Calculated properties

gas-phase dissociative ionization e⁻ + LaH(OEt)2 → LaH(OEt)⁺ + OEt + 2 e⁻ / B2GP-PLYP-D3(BJ)//ωB97X-D3(BJ) (remark: not checked against measurements; a structure keeps a stray imaginary mode) / thermochemical threshold at 0 K: 9.87 eV
non-crystalline Ga-Zn oxide of metal composition Ga:Zn = 5:1, O atom (bonded to 3 Ga; 2.58 Å from the defect) at an O vacancy (charge 0; the missing O was bonded to 3 Ga; nearest metals Ga at 1.5 Å, Ga at 1.6 Å, Ga at 2.8 Å, Ga at 3.1 Å and Ga at 3.7 Å) / r2SCAN (remark: such values missed their lab check; a learned potential made the glass) / NQCC C_Q for ¹⁷O: 5.63 MHz / quadrupolar asymmetry: 0.12
Ti substituting for Hf at the (011) twin boundary in monoclinic HfO2, substituting for Hf 2.2 Å from the boundary plane, charge 0, one solute atom per 1.13 nm² / r2SCAN (remark: not checked against measurements) / energy change on moving the solute from a substitutional site in bulk HfO2 to the segregation site: 0.11 eV
regular C–C bond in the near-interface region of SiO2-covered 4H-SiC polar surfaces (structural model 4), 1.1 Å into the 4H-SiC from interface 1, the Si face, (0001), of 4H-SiC against SiO2, total charge +1, reaction: among the atoms of C-H-C, a step that breaks C-H and forms C-C and O-H / HISS (remark: one path at one site in one model; a more direct path may be much lower; the products have a lower arrangement; not checked against measurements) / backward barrier: 1.20 eV
amorphous In-Ga-Zn oxide (In:Ga:Zn = 1:4:1), O atom (bonded to 1 In and 2 Ga; 2.96 Å from the defect) (the higher in coupling of 2 such) at an O vacancy (charge +2; the missing O was bonded to 1 In, 2 Ga and 1 Zn; nearest metals In at 2.4 Å, Ga at 2.5 Å, Zn at 2.7 Å, Ga at 2.8 Å and Zn at 3.2 Å) / r2SCAN (remark: such values missed their lab check; a learned potential made the glass; includes a lasting rearrangement of the glass) / NQCC C_Q for ¹⁷O: 6.30 MHz / quadrupolar asymmetry: 0.50
oxidation of the Si–Si bond in the silicon cluster model SiF3–SiH(SiH3)2 by aqueous peracetic acid, with 3 extra water molecules treated explicitly, 1 mol L⁻¹ etchant, oxidation via a multistep mechanism / ωB97M-V/SMD//B3LYP-D4 (remark: this method missed its lab check) / Gibbs energy of activation at 25 °C taken as the largest increase from the reactants or any preceding minimum: 48.9 kJ mol⁻¹ / log10 of the per-bond transition state theory rate in s⁻¹ at 25 °C in 1 M etchant: 4.2 / log10 of the bimolecular Eyring rate constant per bond (L mol⁻¹ s⁻¹, 25 °C, dilute limit): 4.2
(110) surface of silicon with every outermost atom terminated by a single hydrogen atom, etch step (*Si)(*SiH)2Si• + COF2(g) → (*Si)(*SiH)2SiF + COF(g) (the dangling bond taking F from COF2), simulation cell of 1.25 nm² / r2SCAN+rVV10 / μ⊥(TS) − μ⊥(initial surface) per cell, positive toward the vacuum: -0.23 e Å / transition-state Hirshfeld charge of the reacting silicon atom: 0.09 e / transition-state Hirshfeld charge of the reacting carbon atom: 0.26 e / transition-state Hirshfeld charge of the reacting fluorine atom: -0.09 e / outward dipole difference per cell, μ_final − μ_initial, between the surfaces after and before the step, with any gaseous product desorbed: -0.09 e Å
Y:AlN (layered hexagonal, held planar, 16.7 cat.% Y, full dopant columns along [0001]), fully relaxed Al40Y8N48 supercell / r2SCAN (remark: not checked against measurements) / energy relative to the wurtzite phase: 311.3 meV per formula unit
amorphous Ga-Zn oxide (Ga:Zn = 1:1), O atom (bonded to 2 Ga and 1 Zn; 2.42 Å from the defect) at interstitial H (charge -1; as a hydroxyl; nearest metals Zn at 2.5 Å, Zn at 2.6 Å, Zn at 3.0 Å, Ga at 3.0 Å and Zn at 3.2 Å) / LAK on r2SCAN geometries (remark: such values missed their lab check; a learned potential made the glass; metals trap two of the electrons) / NQCC C_Q for ¹⁷O: 4.22 MHz
initially bare AlN(10-10), after adsorbing 8.6 F per nm², 0.93 nm² cell / rev-vdW-DF2//r2SCAN+rVV10 (remark: a rebuilt layer, which a real surface needn't reach) / vacuum level shift relative to the unmodified surface, referenced to the electrostatic potential deep in the slab: 3.10 eV
molybdenum monocarbide (MoC) in P-6m2, no. 187, interstitial osmium (Os_i) diffusion / r2SCAN / QB(Os, TS) from Bader charge analysis: -0.21 e / local magnetic moment on Os in the transition state: 0 Bohr magnetons / defect relaxation volume in the saddle-point configuration: 24.5 Å^3 / minimum Os-C distance at the transition state: 1.95 angstrom / minimum Os-Mo distance at the transition state: 2.31 angstrom
ligand-release step Mo((CH3)3CN)2(N(CH3)2)2_ads → Mo((CH3)3CN)2(N(CH3)2)_ads + N(CH3)2_ads on Zn-precovered Mo(110) (14.3 Zn per nm²), in-plane cell area 1.75 nm² / r2SCAN+rVV10//rev-vdW-DF2 (remark: the same calculation in rev-vdW-DF2 missed its lab check on clean surfaces' barriers; DFT didn't follow the whole path; it binds differently on the clean surface) / change in apparent activation energy relative to the clean surface, both measured from the gas phase: 3.59 eV
non-crystalline Ga-Zn oxide of metal composition Ga:Zn = 2:1, Ga atom (neighbours O at 1.78, 1.80 and 1.80 Å; nearest metal Zn at 2.99 Å; 2.55 Å from the defect) at an O vacancy (charge +2; the missing O was bonded to 3 Ga and 1 Zn; nearest metals Ga at 2.4 Å, Ga at 2.4 Å, Ga at 2.5 Å, Zn at 2.7 Å and Zn at 3.0 Å) / HSE06 on r2SCAN geometries (remark: such values missed their lab check; a learned potential made the glass; includes a lasting rearrangement of the glass) / ⁷¹Ga NMR quadrupolar coupling parameter C_Q: 59.5 MHz / quadrupolar asymmetry: 0.40
α-quartz SiO2(0001) with 9.7 F per nm², after adsorbing 2.8 HF per nm², removal of one surface atom as H2O(g), 1.44 nm² cell / r2SCAN+rVV10 (remark: not checked against measurements; a rebuilt layer, which a real surface needn't reach; an upper bound) / removal energy at the easiest site found, with any ligands taken from the surface: 0.73 eV
amorphous In-Ga-Zn-O (In:Ga:Zn = 2:1:2), O atom (neighbours Zn at 1.94 Å (which has 4 O), Zn at 1.95 Å (5 O), Zn at 1.96 Å (4 O), Zn at 2.02 Å (4 O)), pristine, quenched model 5 / r2SCAN (remark: not checked against measurements; a learned potential made the glass) / initial-state O 1s core-level shift (CLS) from the mean O binding energy in the defect-free film: 0.16 eV
zinc monoxide (ZnO), pair made of lithium at the zinc position and copper at the zinc position, charge -1, spin 1/2, about Cs symmetry, nucleus: Zn with 4 O at 1.95 to 1.98 Å, 3.25 Å from the atom with the most spin / r2SCAN on HSE06 geometries / ⁶⁷Zn quadrupolar coupling constant CQ: -1.12 MHz / net spin within the atom's Voronoi cell: 0.003 electrons
indium monophosphide (InP), sodium at the indium position, total spin moment of 0 μB in the 0 charge state and 1 μB in the -1 charge state / r2SCAN (remark: the spin is unsure; one vibration describes it poorly; one charge would lose its carrier to a band; such barriers missed their lab check, and real ones can be far lower) / classical thermal barrier for electron capture from the 1D configuration-coordinate model, starting charge state 0: 0.24 eV
gold dialuminide (AuAl2) in Fm-3m, no. 225, freestanding (111) thin film (t = 1.73 nm), [10-1] transport at 300 K, 15 atomic layers, two Al-terminated surfaces with an as-cut outer Al–Au interlayer distance of 0.87 Å / RPBE on rescaled r2SCAN geometries (remark: not checked against measurements) / width-normalised Sharvin conductance GSh/W: 13.8 G₀/nm / G_ballistic/A: 0.608 ×10¹⁵ S/m² / (G_bal/A)/(G_bal/A)_bulk: 0.871 / electrical conductivity normalized to the bulk value for the same constant relaxation time: 0.689
rutile germanium(IV) oxide in P4_2/mnm, no. 136, pair made of fluorine at the oxygen position and aluminum at the germanium position, q = 0 / r2SCAN (remark: such values missed their lab check) / initial-state O 1s core-level shift ΔEB with respect to the perfect crystal for the atom at 1.9 Å from the defect centre: -0.28 eV / average change in oxygen 1s binding energy from its perfect-crystal value for 2 atoms 2.1 Å from the defect center (initial-state approximation): -0.46 eV / initial-state O 1s core-level shift ΔEB with respect to the perfect crystal for the atom at 2.2 Å from the defect centre: -0.60 eV / initial-state Ge 2p core-level shift ΔEB with respect to the perfect crystal for the atom at 2.3 Å from the defect centre: 0.34 eV / initial-state O 1s core-level shift ΔEB with respect to the perfect crystal for the atom at 2.8 Å from the defect centre: -0.59 eV / initial-state Ge 2p core-level shift ΔEB with respect to the perfect crystal for the atom at 2.8 Å from the defect centre: 0.34 eV
GaN(0001) with F at three quarters of a monolayer relative to top Ga, after HF adsorption of 5.7 per nm², removal of one surface atom as NH3(g), surface area of 1.05 nm² per cell / RPBE//r2SCAN+rVV10 (remark: not checked against measurements; a rebuilt layer, which a real surface needn't reach; an upper bound; the polar slab has an unscreened field) / removal energy at the easiest site found, with any ligands taken from the surface: 0.29 eV
amorphous Ta54N36O10 (a-Ta54N36O10), prepared by melt quenching, static atoms / PBEsol + Kubo-Greenwood (remark: the same calculation in r2SCAN missed its lab check on glasses; the true value may be far higher, owing to localization; a learned potential made the glass) / ρ_res: 285 μΩ·cm
amorphous In-Ga-Zn-O (In:Ga:Zn = 1:3:6), O atom (bonded to 1 In and 3 Zn; 3.54 Å from the defect) at an O vacancy holding two H (charge +2; as one H on metal and a hydroxyl; the missing O was bonded to 1 Ga and 3 Zn; nearest metals Ga at 1.6 Å, Zn at 2.1 Å, Zn at 2.1 Å, Zn at 2.6 Å and In at 3.4 Å) / r2SCAN (remark: such values missed their lab check; a learned potential made the glass) / NQCC C_Q for ¹⁷O: -2.56 MHz / quadrupolar asymmetry: 0.30
surface dissociation step AlH(CH3)Cl* + * → AlH(CH3)* + Cl* on Al/Ru-terminated RuAl(110) / harmonic transition-state theory on optB88-vdW//rev-vdW-DF2 (remark: the same calculation in rev-vdW-DF2 missed its lab check on barriers) / log10 of the rate constant of the forward reaction in s⁻¹ at 200 °C: 11.4 / log10 of the rate constant of the forward reaction in s⁻¹ at 300 °C: 11.6 / log10 of the rate constant of the forward reaction in s⁻¹ at 400 °C: 11.8 / log10 of the reverse rate constant in s⁻¹ at 300 °C, per site at unit coverages: 10.7 / log10 of the reaction probability per incident gas molecule at 300 °C: 0.0
4H-carborundum, pair made of scandium at the silicon position and scandium at the silicon position, on two quasi-cubic Si lattice sites, total spin moment 1 μB in the -1 charge state and 0 μB in the -2 charge state / HISS (remark: the pair isn't bound at some charges) / ΔQ (-1/-2): 0.88 amu^½ Å / largest shift in atomic position between the relaxed -1 and -2 charge states: 0.09 angstrom
cubic diamond (carbon), substitutional magnesium, charge-neutral, N↑ − N↓ = 2 / r2SCAN (remark: rough, as its spin state depends on the k-points) / distance between Mg and its nearest C neighbour: 1.83 angstrom / Mg–C distance (2nd to 4th nearest C atoms): 1.86 angstrom
anatase TiO2 (I41/amd) with a 3.12% Ta fraction on the Ti sublattice (9.1×10²⁰ cm⁻³), periodic dopants in the neutral charge state, lattice vectors of the r2SCAN-relaxed undoped host, spin-orbit effects omitted / LAK on r2SCAN geometries (remark: not checked against measurements) / penetration of the Fermi level into the conduction band: 0.309 eV
elementary step Al(C2H5)2(Cp)* -> Al(C2H5)2* + (Cp)* on the Al/Ni-terminated NiAl(110) slab / harmonic transition-state theory on optB88-vdW//rev-vdW-DF2 (remark: the same calculation in rev-vdW-DF2 missed its lab check on barriers; an adsorbate's ring lies on the surface, and has nearly left its metal; no saddle was found on the path) / log10 of the rate constant of the forward reaction in s⁻¹ at 200 °C: 12.4 / log10 of the rate constant of the forward reaction in s⁻¹ at 300 °C: 12.6 / log10 of the rate constant of the forward reaction in s⁻¹ at 400 °C: 12.8
wet-etch step in which aqueous HF breaks the Al-N bond of [Al(OH)3-NH2]⁻ (model cluster for AlN at high pH), 3 additional explicit water molecules, 1 M etchant, pathway in which the metal first binds the incoming group / r2SCAN-D4/SMD//B3LYP-D4 (remark: this method missed its lab check; includes the metal's uptake of water; the metal may hold too few waters) / Gibbs free energy of association of the separated reactants into the reactant complex at 25 °C: -81.3 kJ mol⁻¹
zirconium(III) nitride (ZrN) in Fm-3m, no. 225, randomly distributed Cu_Zr substitutional defects, Zr-site fraction 6%, overall site fraction 2.9/100 / LDA on PBEsol geometries / N(EF): 0.31 states/(eV atom)
gaseous Ni(allyl), name: (allyl)nickel / binary-encounter-Bethe (BEB) theory on Hartree-Fock orbitals with an ωB97M-V threshold (remark: not checked against measurements; its ionization threshold is unsure) / total electron-impact ionization cross section at 8 eV: 0.194 Å² / total electron-impact ionization cross section at 10 eV: 0.722 Å² / total electron-impact ionization cross section at 12 eV: 1.24 Å² / total electron-impact ionization cross section at 15 eV: 2.32 Å²
cleavage of the Mo–O bond by NH3 in water for the MoO2(OH)-OMoO2OH cluster model of MoO3, 3 additional explicit water molecules, 1 M etchant, pathway in which the metal first binds the incoming group / ωB97M-V/SMD//B3LYP-D4 (remark: this method missed its lab check; includes the metal's uptake of water; the metal may hold too few waters; forms with a further bridge, which can be much lower, were left out) / ΔE_elec of TS1 (Mo–N formation, H transfer) vs. separated reactants: -72.5 kJ mol⁻¹ / Eel(intermediate) − Eel(separated reactants) with the bond intact and a new non-H2O ligand on the metal: -125.7 kJ mol⁻¹ / Eel(product complex) − Eel(separated reactants): -96.5 kJ mol⁻¹
gallium monoarsenide (GaAs), pair made of a vacant gallium site and tellurium at the arsenic position, charge -2, atom: Te with 3 Ga at 2.63 Å, part of the defect / r2SCAN / net Bader charge on Te in the ground state: -0.39 e